## Mn2InCr3Se8 (No. 166)
r2SCAN results
highest phonon frequency: 278 cm-1
highest longitudinal phonon frequency at gamma: 275 cm-1
mean phonon frequency: 165 cm-1
Debye temperature of the mean phonon frequency: 316 K
widest phonon gap: 0 cm-1
zero point energy: 30.6 meV/atom

## GeS (germanium(II) sulfide) (No. 51)
r2SCAN+rVV10 results
remark: has imaginary modes; may be too low, without LO-TO splitting
highest phonon frequency: 429 cm-1

## CuZn2MnS4 (No. 121)
r2SCAN results
highest phonon frequency: 340 cm-1
mean phonon frequency: 205 cm-1
Debye temperature of the mean phonon frequency: 394 K
widest phonon gap: 45 cm-1
zero point energy: 38.2 meV/atom
isochoric specific heat at 298 K: 0.480 J/(g K)

## wurtzite manganous oxide
r2SCAN+U results
highest phonon frequency: 541 cm-1
highest longitudinal phonon frequency at gamma: 541 cm-1
mean phonon frequency: 294 cm-1
Debye temperature of the mean phonon frequency: 565 K
widest phonon gap: 113 cm-1
zero point energy: 54.8 meV/atom
measured: MnO (rock salt, Fm-3m): Debye temperature = 534.5 K (296 K, from elastic constants, Hill average, pulse ultrasonics); MnO (rocksalt, Fm-3m): zone-centre LO phonon = 552 cm⁻¹ (298 K, IR reflectance)

## eulytine-type bismuth orthogermanate
r2SCAN results
highest phonon frequency: 816 cm-1
mean phonon frequency: 335 cm-1
Debye temperature of the mean phonon frequency: 643 K
widest phonon gap: 240 cm-1
zero point energy: 62.3 meV/atom
isochoric specific heat at 298 K: 0.296 J/(g K)

## KPrTe4 (P4/nbm)
r2SCAN+rVV10 results
highest phonon frequency: 181 cm-1
mean phonon frequency: 98 cm-1
Debye temperature of the mean phonon frequency: 188 K
widest phonon gap: 18 cm-1
zero point energy: 18.2 meV/atom
isochoric specific heat at 298 K: 0.212 J/(g K)

## GaAlO2 (No. 166)
r2SCAN results
remark: may be too low, without LO-TO splitting
highest phonon frequency: 822 cm-1

## ZnVO3 (No. 63)
r2SCAN+U results
highest phonon frequency: 1058 cm-1
highest longitudinal phonon frequency at gamma: 1055 cm-1
mean phonon frequency: 373 cm-1
Debye temperature of the mean phonon frequency: 715 K
widest phonon gap: 258 cm-1
zero point energy: 69.4 meV/atom

## gamma-tin difluoride (No. 92)
r2SCAN results
highest phonon frequency: 507 cm-1
highest longitudinal phonon frequency at gamma: 507 cm-1

## Er2SiO4Se (No. 57)
r2SCAN results
highest phonon frequency: 1015 cm-1
highest longitudinal phonon frequency at gamma: 1007 cm-1
mean phonon frequency: 370 cm-1
Debye temperature of the mean phonon frequency: 709 K
widest phonon gap: 236 cm-1
zero point energy: 68.8 meV/atom

## SrYAgTe2S (No. 63)
r2SCAN+rVV10 results
highest phonon frequency: 270 cm-1
highest longitudinal phonon frequency at gamma: 264 cm-1
mean phonon frequency: 121 cm-1
Debye temperature of the mean phonon frequency: 232 K
widest phonon gap: 0 cm-1
zero point energy: 22.5 meV/atom

## Ga2(SeO4)3 (gallium(III) selenate) (No. 148)
r2SCAN results
highest phonon frequency: 1009 cm-1
highest longitudinal phonon frequency at gamma: 1009 cm-1
mean phonon frequency: 416 cm-1
Debye temperature of the mean phonon frequency: 797 K
widest phonon gap: 317 cm-1
zero point energy: 77.3 meV/atom